First-principles data

r2SCAN, from the optical spectrum run on S6SrTa2Ti (space group P-31m) finished: plasma frequency of the conduction electrons = 3.54 eV